First-principles data

monoclinic ordered Mg$_{0.25}$Hg$_{0.25}$Zn$_{0.5}$Te$_{0.25}$Se$_{0.75}$ (space group Cm), Cm order with 50% unlike pairs | HSE12s | theoretical E$_{g}$: 1.8 eV
monoclinic C$_{6}$N$_{6}$S$_{3}$ (space group P2$_{1}$), at 2 GPa | PBEsol+D3(BJ) | theoretical E$_{g}$: 1.1 eV
tetragonal HfFeRhIn (space group P$\bar{4}$2m) | LAK | theoretical E$_{g}$: 0.0 eV
orthorhombic Fr$_{4}$AuBr$_{3}$ (space group Cmmm) | SCAN0 | theoretical E$_{g}$: 4.7 eV
orthorhombic Hf$_{3}$Ni$_{4}$Ge$_{4}$ (space group Immm) | DFT-LDA | theoretical E$_{g}$: 0.0 eV
trigonal NaAlSe$_{2}$ (space group P$\bar{3}$m1) | HSE06 hybrid DFT | theoretical E$_{g}$: 2.7 eV
C3H20N4Te10 (space group Fmm2) | rVV10 | theoretical E$_{g}$: 0.4 eV
SnCuAg2Se4 (space group I-4, #82) | HSE06 hybrid DFT | theoretical E$_{g}$: 0.0 eV